Calculated properties

| compound | symmetry | functional | result | measured |
|---|---|---|---|---|
| tetragonal Cu₄Au₅Ga | P4/mmm | r2SCAN | mean Bader effective charge QB of Cu 0.37 e; mean Bader effective charge QB of Au -0.43 e; mean Bader effective charge QB of Ga 0.66 e | - |
| vulcanite CuTe | - | r2SCAN+rVV10 | color coordinate L* 68; colour parameter a* 8; b* coordinate in CIELAB colour space 14; chroma C* 16 | - |
| cubic Sr₂Mg₆IrPt | Fm3̄m | r2SCAN | Vzz(Pt) 0.00 ×10²¹ V/m² | - |
| orthorhombic PbLu₂S₄ | Pnma | r2SCAN | E_hull 0.0 meV/atom; cohesive energy Ec 5.19 eV atom⁻¹; crystal density 6.91 g/cc; heat of formation with spin-orbit effects included -1.818 eV atom⁻¹ | PbLu2S4 (phase not stated): density = 6.964 g/cm³ (orthorhombic, X-ray density) |